Relaxed structures from a DFT study of these cases:
- the etch step (*Ge)(*Si)SiF2 + F2(g) → (*Si)SiF3 + *GeF (F2 breaking the Si-Ge back bond; once the site has reacted with 1 F2) on Si0.5Ge0.5(100)-(2×1), with one F on each dimer atom
- the etch step F2(g) → F (on a further Ge) + F (on its neighbour Ge and a further Ge), with the surface's Ge-Ge parted (the first reaction of F2 near the Si-Ge back bond of (*Ge)(*Si)SiF2; once the site has reacted with 1 F2) on Si0.5Ge0.5(100)-(2×1), with one F on each dimer atom

They can include metastable forms and reference structures, such as a clean host or a free molecule. Learned potentials proposed many of the starting structures, and made any amorphous part.

A slab (F12Ge28H16Si28), relaxed in r2SCAN+rVV10 with the first 32 atoms held:
84
Lattice="11.0667 0 0 0 11.0667 0 0 0 25" pbc="T T F"
H 3.598 0.842 6.015
H 9.121 0.841 6.005
H 4.704 1.916 6.021
H 10.257 1.954 6.036
H 0.807 3.582 6.037
H 6.372 3.599 6.016
H 1.93 4.685 6.029
H 7.483 4.721 6.046
H 9.133 6.326 6.044
H 3.584 6.371 6
H 4.724 7.489 6.036
H 10.237 7.505 6.044
H 0.831 9.102 6.049
H 6.342 9.119 6.042
H 1.928 10.234 6.016
H 7.467 10.225 6.018
Ge 2.767 0 6.959
Ge 8.3 0 6.959
Si 0 2.767 6.959
Ge 5.533 2.767 6.959
Ge 2.767 5.533 6.959
Si 8.3 5.533 6.959
Si 0 8.3 6.959
Si 5.533 8.3 6.959
Si 1.383 1.383 8.343
Ge 6.917 1.383 8.343
Si 4.15 4.15 8.343
Ge 9.683 4.15 8.343
Si 1.383 6.917 8.343
Si 6.917 6.917 8.343
Ge 4.15 9.683 8.343
Ge 9.683 9.683 8.343
Si 5.541 0.001 9.71
Si 2.74 2.8 9.673
Si 0.04 5.519 9.7
Ge 5.529 5.533 9.725
Ge 2.745 8.283 9.742
Si 8.272 8.287 9.684
Ge 0.003 0.039 9.771
Ge 8.332 2.738 9.784
Ge 4.135 1.405 11.028
Ge 9.663 6.89 11.025
Si 1.369 4.127 11.091
Si 6.93 4.154 11.063
Si 1.396 9.693 11.085
Ge 6.913 9.675 11.106
Si 9.712 1.402 11.224
Ge 4.146 6.918 11.212
Ge 5.552 2.817 12.442
Si 8.255 5.515 12.39
Ge 11.059 8.308 12.422
Si 2.776 11.063 12.384
Si 0.057 2.778 12.538
Ge 2.698 5.477 12.587
Si 5.546 8.339 12.562
Ge 8.33 11.034 12.591
Si 1.424 1.299 13.82
Ge 9.706 4.264 13.839
Si 6.972 6.909 13.78
Si 4.116 9.749 13.826
Ge 6.804 1.346 13.931
Si 9.775 9.656 13.924
Ge 4.169 4.118 13.974
Ge 1.312 6.941 13.984
Si 4.989 0.405 15.145
Ge 3.257 2.154 15.113
Ge 8.794 7.804 15.075
Ge 2.254 8.904 15.071
Si 0.496 10.621 15.094
Ge 8.455 2.64 15.156
Si 5.545 5.664 15.15
Si 10.522 6.056 15.182
F 9.715 1.411 15.347
F 4.607 6.734 15.859
F 6.37 4.897 16.265
F 0.291 10.903 16.644
F 5.372 11.053 16.631
F 10.762 5.602 16.686
F 8.23 8.206 16.675
F 2.761 2.485 16.754
F 8.177 3.002 16.811
F 2.672 8.669 16.75
F 2.465 4.855 17.044
F 2.348 6.251 17.219
